Calculated properties

We ran PBEsol on an oxygen substitutional on chlorine (site 4 of 4) in Li₃CuCl₄ [R3m, no. 160] (sublattice concentration 1/16) and found that its net spin magnetization integrated over the cell is 1 μB and its maximum site-projected spin moment is 0.315 μB.

We ran PBEsol on a gold substitutional on copper in LaNi₄Cu [P-6m2, no. 187] (sublattice concentration 1/6) (remark: doubtful: two programs disagree under PBEsol) and found that its net spin magnetization integrated over the cell is 3.646 μB.

When Ta substituting for Sc in thortveitite (Sc2Si2O7) [C2/m] (1 in 6) is calculated with MS0, the net spin magnetization integrated over the cell is 1.999 μB and the maximum site-projected spin moment is 1.345 μB.

We ran PBEsol on a silicon substitutional on bismuth in Bi₂InS₄Cl [C2/m, no. 12] (sublattice concentration 1/6) (remark: doubtful: it relaxed to a cell whose proportions differ from the given one's by over 8%) and found that its net spin magnetization integrated over the cell is 1 μB and its maximum site-projected spin moment is 0.259 μB.